DFT results

the strontium lutetium selenide SrLu2Se4 [Fd-3m] was studied in r2SCAN+D4, where its calculated energy band gap equals 2.76 eV.
Zn4SSeTe2 [R3m] was studied in PET-OMat-S (machine-learned potential), where its bulk elastic modulus equals 50 GPa.
Within r2SCAN+rVV10, intermetallic NbTaCr [Imma] is found to have a formation energy from the elements of 0.14 eV per atom.
Within optB88-vdW, ZrPt2SSe5 [P3m1] (+2.25% uniaxial strain along [0001]) is found to have a volume of 23.3 A^3/atom.
Within DFT-PBEsol, Ba2NP2Sc2 [I4/mmm] is found to have an elastic stiffness coefficient c33 of 6.29 GPa, an elastic stiffness coefficient c44 of 9.62 GPa, a Poisson's ratio from the Hill-averaged bulk and shear moduli of 0.174, a longitudinal sound velocity vl (polycrystalline) of 3.687 km s⁻¹, a shear sound speed (polycrystalline) of 2.316 km s⁻¹ and a ΘD (elastic) of 257.0 K.
Within DFT (LDA), the silver rhodium fluoride AgRhF4 [Cmmm] is found to have a calculated energy band gap of 0.59 eV.
Au2CuS4Sb [I-42m] was studied in DFT-HSE06, where its calculated energy band gap equals 0.00 eV.
CdTiTeO6 [P312] was studied in r2SCAN+D3(BJ), where its formation energy from the elements equals -1.95 eV per atom.